Mn2AuGe (space group P4/mmm, No. 123) by HSE03 => mean density of states in a window of roughly ±0.2 eV centred on EF 0.270 states/eV per atom, spin polarization ratio near the Fermi energy 1.89 %, largest single-site spin moment (m_max) 4.426 μB